Relaxed structures from a DFT study of interstitial Cu at the Ga core of the 30° Shockley partial in GaP (F-43m)

They can include metastable forms and reference structures, such as a clean host or a free molecule. Learned potentials proposed many of the starting structures, and made any amorphous part.

The defect in the dipole's cell (CuGa288P288, charge +3), relaxed in r2SCAN:
577
Lattice="20.6184 -18.908 0.9328 19.5518 18.908 -0.8187 0 0 15.4207" pbc="T T T"
P 12.016 9.03 -0.339
Ga 27.62 9.834 -0.28
P 16.534 5.893 -0.174
Ga 25.428 6.691 -0.18
P 18.738 9.033 -0.162
P 25.409 9.04 -0.198
Ga 14.259 9.812 -0.231
Ga 20.964 9.816 -0.153
P 14.283 12.185 -0.217
Ga 23.188 12.96 -0.152
P 21.068 2.742 -0.054
Ga 16.599 3.537 -0.105
Ga 23.272 3.538 -0.069
P 23.22 5.892 -0.136
Ga 18.762 6.674 -0.14
P 20.967 12.175 -0.129
Ga 16.528 12.962 -0.144
P 16.586 15.328 -0.073
P 23.21 15.318 -0.086
Ga 18.833 16.13 -0.042
P 12.476 -0.444 0.14
P 18.975 -0.401 0.071
Ga 14.632 0.394 0.057
Ga 21.186 0.386 0.061
Ga 27.718 0.46 0.059
Cu 30.554 -0.203 0.157
Ga 12.497 -2.808 0.274
Ga 25.811 -2.782 0.266
P 28.16 -6.702 0.405
Ga 10.317 -6.054 0.444
P 30.421 -3.515 0.445
Ga 30.402 -5.912 0.504
P 10.348 -3.742 0.45
P 8.072 -6.737 0.563
Ga 5.863 -2.791 0.678
Ga 32.694 -2.755 0.777
P 5.904 -0.415 0.811
Ga 3.756 0.421 0.91
P 32.741 -0.362 1.021
P 39.619 -0.407 1.029
Ga 37.421 0.406 1.071
P 4.059 2.768 1.142
Ga 6.332 3.533 1.212
P 6.385 5.895 1.317
Ga 33.17 3.639 1.414
P 33.204 5.975 1.461
Ga 8.64 6.643 1.503
P 9.213 -0.603 1.61
P 10.988 2.691 1.624
P 30.947 2.936 1.632
Ga 28.745 6.759 1.627
P 28.743 9.093 1.633
Ga 10.895 9.827 1.567
Ga 13.216 3.522 1.736
P 13.164 5.883 1.661
P 26.553 5.92 1.741
Ga 15.401 6.67 1.738
P 15.386 9.034 1.709
Ga 24.295 9.819 1.738
P 17.727 2.745 1.848
Ga 26.584 3.569 1.817
P 19.884 5.888 1.797
Ga 22.102 6.676 1.792
P 22.078 9.032 1.772
Ga 17.621 9.815 1.762
P 17.636 12.179 1.786
P 24.293 12.173 1.759
Ga 19.868 12.966 1.807
P 28.86 -0.419 1.946
P 24.396 2.749 1.865
Ga 19.945 3.532 1.863
P 19.916 15.328 1.878
Ga 22.145 16.128 1.867
P 15.66 -0.4 2.037
P 22.31 -0.41 2.004
Ga 11.307 0.369 1.994
Ga 17.87 0.392 2.002
Ga 24.5 0.395 1.996
P 18.01 -16.14 2.091
Ga 20.242 -15.341 2.068
P 20.234 -3.547 2.116
Ga 15.784 -2.757 2.134
Ga 22.453 -2.768 2.129
P 20.298 -12.983 2.151
Ga 15.875 -12.164 2.205
Ga 22.533 -12.202 2.168
P 15.872 -9.816 2.235
P 22.55 -9.84 2.2
Ga 24.785 -9.068 2.249
Ga 18.095 -9.038 2.196
P 18.07 -6.683 2.185
P 24.774 -6.703 2.229
Ga 20.293 -5.905 2.176
P 13.578 -3.558 2.219
P 26.962 -3.56 2.228
Ga 13.617 -5.914 2.258
Ga 27.008 -5.93 2.306
Ga 9.19 -2.889 2.301
Ga 29.189 -2.771 2.294
P 29.279 -9.883 2.399
Ga 11.42 -9.058 2.365
P 11.407 -6.715 2.393
Ga 30.88 0.741 2.438
P 31.535 -6.695 2.459
Ga 6.956 -5.958 2.504
Ga 33.783 -5.93 2.631
P 6.974 -3.609 2.553
Ga 7.21 0.386 2.621
P 33.834 -3.552 2.698
Ga 36.099 -2.781 2.788
P 2.726 -0.411 2.84
Ga 0.534 0.405 2.882
P 36.264 -0.409 2.953
Ga 34.079 0.419 3.048
P 7.5 2.703 3.129
P 34.24 2.782 3.294
Ga 32.103 6.748 3.413
Ga 9.781 3.433 3.477
P 9.775 5.823 3.461
P 12.017 9.027 3.518
Ga 29.871 3.745 3.577
P 29.86 6.052 3.551
Ga 12.014 6.646 3.565
Ga 14.258 9.813 3.623
Ga 27.627 9.85 3.579
P 14.28 12.186 3.636
P 14.355 2.738 3.706
P 27.729 2.778 3.726
P 16.529 5.886 3.683
P 23.227 5.895 3.721
Ga 18.759 6.671 3.717
Ga 25.435 6.698 3.673
P 18.74 9.033 3.694
P 25.415 9.049 3.657
Ga 20.966 9.819 3.703
P 20.978 12.181 3.726
Ga 16.522 12.964 3.711
Ga 23.203 12.971 3.703
P 21.076 2.744 3.803
Ga 16.59 3.526 3.755
Ga 23.279 3.54 3.786
P 16.574 15.331 3.782
P 23.253 15.335 3.767
Ga 18.817 16.128 3.814
P 19.009 -0.402 3.928
P 25.618 -0.412 3.941
Ga 14.482 0.389 3.936
Ga 21.209 0.39 3.924
Ga 27.79 0.412 3.922
P 21.335 -16.139 3.987
Ga 16.917 -15.333 4.034
Ga 23.577 -15.344 4.008
Ga 19.119 -2.759 4.036
P 12.237 -0.419 4.038
P 16.964 -12.974 4.114
P 23.642 -12.985 4.098
Ga 19.193 -12.189 4.086
P 19.202 -9.83 4.121
Ga 21.432 -9.051 4.124
P 21.413 -6.69 4.112
Ga 16.96 -5.901 4.115
Ga 23.643 -5.918 4.142
P 23.588 -3.555 4.077
P 16.907 -3.546 4.059
Ga 12.444 -2.77 4.134
Ga 25.811 -2.77 4.122
Ga 25.887 -12.211 4.167
P 25.916 -9.843 4.19
Ga 14.767 -9.037 4.175
P 14.743 -6.688 4.17
P 12.551 -9.827 4.259
Ga 28.16 -9.07 4.299
P 28.17 -6.686 4.255
Ga 10.261 -5.892 4.309
Ga 30.408 -5.87 4.347
P 10.224 -3.505 4.321
P 30.438 -3.467 4.269
P 8.061 -6.711 4.422
Ga 5.934 -2.792 4.528
Ga 32.729 -2.764 4.633
P 6.179 -0.426 4.623
Ga 3.933 0.394 4.735
P 39.564 -0.409 4.885
Ga 37.373 0.409 4.926
Ga 31.009 0.635 4.9
P 33.058 -0.422 5
P 4.088 2.755 4.988
Ga 6.349 3.523 5.053
P 6.395 5.89 5.16
Ga 33.199 3.648 5.253
P 33.216 5.982 5.317
Ga 8.645 6.645 5.35
P 30.999 2.905 5.445
Ga 10.894 9.837 5.417
P 10.946 2.667 5.504
P 13.152 5.867 5.521
Ga 28.744 6.767 5.497
P 28.743 9.099 5.497
Ga 13.196 3.498 5.601
Ga 26.594 3.564 5.639
P 26.556 5.918 5.594
Ga 15.392 6.662 5.593
Ga 22.104 6.675 5.646
P 15.382 9.029 5.563
P 22.077 9.03 5.628
Ga 17.618 9.814 5.616
Ga 24.294 9.816 5.594
P 17.635 12.179 5.638
P 24.288 12.168 5.621
P 17.732 2.746 5.701
P 24.404 2.749 5.721
Ga 19.95 3.533 5.717
P 19.886 5.889 5.652
Ga 19.868 12.968 5.658
P 19.918 15.332 5.725
Ga 22.148 16.135 5.709
P 15.68 -0.405 5.838
P 29.067 -0.356 5.81
Ga 17.883 0.392 5.829
P 18.001 -16.137 5.943
Ga 20.235 -15.337 5.922
P 22.326 -0.406 5.874
Ga 24.524 0.394 5.861
P 20.296 -12.979 6.005
Ga 22.53 -12.192 6.023
P 18.073 -6.679 6.046
Ga 20.296 -5.902 6.034
P 13.581 -3.562 6.041
P 20.239 -3.543 5.978
Ga 15.786 -2.76 5.975
Ga 22.459 -2.764 5.988
Ga 11.179 0.361 6.042
Ga 15.885 -12.16 6.059
P 15.877 -9.811 6.095
P 22.553 -9.831 6.055
Ga 24.791 -9.057 6.105
Ga 18.1 -9.034 6.054
P 24.787 -6.689 6.083
Ga 13.622 -5.916 6.098
P 26.996 -3.533 6.073
Ga 29.228 -2.716 6.119
P 29.281 -9.879 6.249
Ga 11.421 -9.06 6.185
P 11.41 -6.718 6.184
Ga 27.023 -5.908 6.155
P 31.533 -6.683 6.306
Ga 6.95 -5.968 6.376
P 6.95 -3.624 6.448
Ga 9.159 -2.886 6.37
Ga 33.786 -5.939 6.494
P 33.841 -3.568 6.564
P 2.747 -0.401 6.632
Ga 36.104 -2.782 6.657
Ga 0.543 0.406 6.694
Ga 7.081 0.405 6.674
P 36.316 -0.414 6.866
Ga 34.159 0.447 6.909
P 7.462 2.732 7.005
P 9.156 -0.597 7.055
P 34.266 2.799 7.145
Ga 9.758 3.454 7.346
P 9.767 5.837 7.318
Ga 32.102 6.763 7.259
Ga 29.876 3.657 7.372
P 29.882 5.99 7.393
Ga 12.01 6.652 7.419
P 12.016 9.033 7.369
Ga 27.619 9.837 7.44
P 16.533 5.894 7.537
Ga 25.431 6.689 7.524
P 18.738 9.034 7.548
P 25.41 9.039 7.513
Ga 14.26 9.809 7.481
P 14.285 12.181 7.496
P 14.376 2.738 7.559
P 27.721 2.789 7.576
Ga 16.598 3.538 7.605
Ga 23.281 3.537 7.637
P 23.224 5.891 7.577
Ga 18.761 6.675 7.569
Ga 20.963 9.818 7.557
P 20.966 12.177 7.581
Ga 16.529 12.962 7.569
Ga 23.187 12.962 7.558
P 16.589 15.329 7.642
P 23.208 15.32 7.624
Ga 27.886 0.445 7.702
P 21.075 2.742 7.66
Ga 18.836 16.13 7.672
P 21.338 -16.139 7.834
P 18.987 -0.397 7.79
P 25.702 -0.401 7.79
Ga 14.629 0.394 7.768
Ga 21.202 0.388 7.784
Ga 16.937 -15.322 7.893
Ga 23.583 -15.346 7.851
P 23.645 -12.986 7.944
Ga 19.202 -12.183 7.943
P 16.894 -3.538 7.917
P 23.61 -3.544 7.931
Ga 19.11 -2.754 7.892
P 12.474 -0.444 7.851
P 16.975 -12.967 7.971
Ga 25.891 -12.22 8.015
P 19.211 -9.825 7.976
P 25.917 -9.848 8.042
Ga 14.759 -9.031 8.03
Ga 21.439 -9.045 7.981
P 14.731 -6.679 8.027
P 21.424 -6.684 7.967
Ga 16.951 -5.895 7.971
Ga 23.654 -5.909 7.996
Ga 12.496 -2.807 7.985
Ga 25.838 -2.764 7.967
P 12.533 -9.802 8.113
P 28.169 -6.687 8.108
P 30.425 -3.474 8.117
Ga 28.16 -9.073 8.152
Ga 10.317 -6.053 8.156
Ga 30.406 -5.878 8.201
P 10.348 -3.741 8.162
P 8.071 -6.734 8.28
Ga 5.862 -2.79 8.389
Ga 32.701 -2.785 8.477
P 5.901 -0.414 8.521
Ga 3.753 0.422 8.62
P 39.634 -0.408 8.75
P 32.965 -0.405 8.773
Ga 37.442 0.408 8.795
P 4.058 2.769 8.852
Ga 6.331 3.534 8.922
P 6.385 5.896 9.026
Ga 33.23 3.656 9.097
Ga 30.998 0.649 9.227
P 33.217 5.986 9.163
Ga 8.64 6.645 9.212
P 9.211 -0.602 9.32
P 10.987 2.691 9.334
P 31.003 2.929 9.308
Ga 28.76 6.741 9.336
P 28.749 9.08 9.348
Ga 10.894 9.832 9.273
Ga 13.215 3.522 9.445
P 13.163 5.884 9.37
P 26.561 5.922 9.449
Ga 15.4 6.67 9.449
P 15.386 9.034 9.421
Ga 24.294 9.82 9.447
Ga 26.591 3.574 9.491
P 19.883 5.89 9.506
Ga 22.1 6.678 9.5
P 22.077 9.033 9.482
Ga 17.62 9.815 9.473
P 17.636 12.179 9.497
P 24.292 12.173 9.469
Ga 19.868 12.966 9.519
P 17.726 2.746 9.557
P 24.41 2.748 9.575
Ga 19.944 3.534 9.57
P 19.917 15.328 9.592
Ga 22.146 16.129 9.58
P 15.657 -0.4 9.747
P 22.361 -0.402 9.72
P 29.017 -0.39 9.722
Ga 11.305 0.369 9.704
Ga 17.866 0.393 9.71
Ga 24.573 0.397 9.702
P 18.018 -16.135 9.803
Ga 20.249 -15.337 9.779
P 20.247 -3.539 9.827
Ga 15.783 -2.757 9.845
Ga 22.47 -2.761 9.838
P 20.302 -12.978 9.861
Ga 15.89 -12.158 9.912
Ga 22.537 -12.196 9.878
P 15.878 -9.81 9.944
P 22.556 -9.833 9.91
Ga 18.102 -9.033 9.906
P 18.076 -6.677 9.895
P 24.787 -6.69 9.939
Ga 20.3 -5.898 9.885
P 13.577 -3.559 9.93
P 26.997 -3.539 9.933
Ga 24.792 -9.059 9.959
Ga 13.617 -5.915 9.968
Ga 27.024 -5.916 10.012
Ga 9.189 -2.888 10.012
Ga 29.238 -2.767 9.997
P 29.279 -9.88 10.107
Ga 11.422 -9.06 10.075
P 11.407 -6.717 10.104
P 31.532 -6.687 10.161
Ga 6.955 -5.956 10.217
Ga 33.784 -5.938 10.345
P 6.973 -3.607 10.264
Ga 7.209 0.387 10.331
P 33.833 -3.561 10.411
Ga 36.099 -2.783 10.504
P 2.73 -0.411 10.555
Ga 0.539 0.406 10.602
P 36.282 -0.408 10.688
Ga 34.12 0.461 10.729
P 7.499 2.704 10.838
P 34.258 2.807 11.004
Ga 32.114 6.739 11.12
Ga 9.781 3.434 11.187
P 9.775 5.824 11.17
P 12.016 9.028 11.225
Ga 29.864 3.671 11.259
P 29.885 5.994 11.252
Ga 12.014 6.646 11.274
Ga 14.257 9.811 11.336
Ga 27.629 9.845 11.287
P 14.353 2.738 11.415
P 27.711 2.812 11.445
P 16.528 5.886 11.393
P 23.225 5.897 11.427
Ga 18.758 6.672 11.426
Ga 25.432 6.699 11.377
P 18.739 9.032 11.404
P 25.415 9.049 11.365
Ga 20.965 9.819 11.412
P 14.278 12.185 11.352
P 20.978 12.181 11.437
Ga 16.522 12.962 11.423
Ga 23.202 12.971 11.413
P 21.074 2.745 11.508
Ga 16.588 3.527 11.464
Ga 23.276 3.544 11.487
P 16.573 15.329 11.496
P 23.254 15.334 11.478
Ga 18.817 16.127 11.527
P 19.01 -0.402 11.629
Ga 14.478 0.389 11.644
Ga 21.211 0.39 11.618
Ga 27.867 0.49 11.593
P 21.335 -16.138 11.701
Ga 16.939 -15.321 11.748
Ga 23.578 -15.343 11.72
Ga 19.12 -2.759 11.743
P 12.235 -0.419 11.747
P 25.706 -0.406 11.677
P 16.971 -12.966 11.827
P 23.642 -12.984 11.808
Ga 19.201 -12.182 11.797
P 19.207 -9.824 11.831
Ga 21.438 -9.045 11.834
P 21.421 -6.683 11.822
Ga 16.96 -5.902 11.824
P 16.908 -3.547 11.768
P 23.609 -3.544 11.788
Ga 12.443 -2.771 11.844
Ga 25.841 -2.775 11.831
Ga 25.886 -12.212 11.877
P 25.915 -9.843 11.9
Ga 14.767 -9.041 11.885
P 14.743 -6.691 11.88
Ga 23.653 -5.911 11.851
P 12.551 -9.835 11.968
Ga 28.159 -9.074 12.009
P 28.168 -6.689 11.966
Ga 10.261 -5.894 12.019
P 10.223 -3.507 12.031
P 30.432 -3.487 11.99
P 8.062 -6.714 12.132
Ga 30.409 -5.891 12.061
Ga 5.935 -2.79 12.239
Ga 32.708 -2.784 12.336
P 6.182 -0.425 12.334
Ga 3.937 0.394 12.448
P 32.991 -0.407 12.619
P 39.565 -0.409 12.605
Ga 37.376 0.411 12.651
P 4.089 2.755 12.699
Ga 6.349 3.522 12.763
P 6.394 5.889 12.871
Ga 33.22 3.65 12.975
P 33.213 5.981 13.034
Ga 8.645 6.643 13.06
Ga 10.895 9.829 13.129
Ga 31.064 0.653 13.23
P 10.946 2.667 13.214
P 30.987 2.933 13.182
P 13.152 5.867 13.23
Ga 28.752 6.743 13.197
P 28.746 9.081 13.197
Ga 13.196 3.499 13.31
P 26.55 5.927 13.302
Ga 15.392 6.661 13.304
P 15.382 9.028 13.275
P 22.076 9.03 13.337
Ga 17.618 9.812 13.327
Ga 24.293 9.815 13.303
P 17.636 12.177 13.348
P 24.288 12.167 13.33
P 17.731 2.745 13.408
P 24.387 2.75 13.425
Ga 19.947 3.533 13.423
Ga 26.565 3.583 13.37
P 19.885 5.889 13.361
Ga 22.102 6.675 13.354
Ga 19.869 12.966 13.369
P 19.92 15.33 13.435
Ga 22.15 16.134 13.419
P 15.677 -0.406 13.544
Ga 17.88 0.391 13.531
Ga 24.502 0.398 13.548
Ga 20.236 -15.337 13.637
P 22.312 -0.409 13.564
P 18.001 -16.136 13.663
P 20.295 -12.979 13.718
Ga 22.529 -12.193 13.734
Ga 20.295 -5.904 13.743
P 20.237 -3.545 13.685
Ga 15.784 -2.762 13.683
Ga 22.457 -2.767 13.692
P 29.05 -0.417 13.684
Ga 15.886 -12.161 13.773
P 15.874 -9.813 13.806
P 22.551 -9.833 13.766
Ga 24.789 -9.062 13.816
Ga 18.099 -9.036 13.765
P 18.071 -6.681 13.755
P 24.782 -6.695 13.796
Ga 13.621 -5.919 13.807
P 13.58 -3.565 13.75
P 26.988 -3.549 13.798
Ga 11.18 0.36 13.753
Ga 11.421 -9.066 13.895
P 11.409 -6.724 13.893
Ga 27.019 -5.927 13.872
Ga 29.237 -2.812 13.878
P 29.28 -9.882 13.96
P 31.531 -6.693 14.022
Ga 6.95 -5.968 14.083
Ga 9.159 -2.887 14.08
Ga 33.78 -5.934 14.205
P 6.95 -3.624 14.158
P 33.824 -3.556 14.277
P 2.75 -0.402 14.344
Ga 36.093 -2.784 14.365
Ga 0.547 0.404 14.407
Ga 7.084 0.405 14.385
P 36.265 -0.413 14.567
Ga 34.091 0.436 14.638
P 7.463 2.732 14.716
P 9.158 -0.597 14.767
P 34.243 2.791 14.878
P 9.767 5.836 15.029
Ga 32.091 6.755 14.982
Ga 9.759 3.454 15.056
Ga 29.844 3.654 15.145
P 29.867 5.987 15.108
Ga 12.011 6.65 15.13
P 14.377 2.737 15.269
P 27.682 2.795 15.289
P 21.339 -16.141 15.547
P 25.586 -0.425 15.492
Ga 16.921 -15.328 15.61
Ga 23.583 -15.348 15.563
P 23.588 -3.558 15.641
P 16.89 -3.541 15.625
Ga 19.106 -2.757 15.599
P 16.966 -12.972 15.686
P 23.643 -12.989 15.655
Ga 19.195 -12.188 15.655
Ga 25.89 -12.225 15.726
P 19.204 -9.83 15.687
Ga 21.433 -9.052 15.692
Ga 14.754 -9.035 15.742
P 14.727 -6.683 15.737
P 21.414 -6.692 15.677
Ga 16.948 -5.899 15.681
Ga 23.643 -5.921 15.708
P 25.913 -9.854 15.754
P 12.528 -9.808 15.825
Ga 28.155 -9.084 15.865
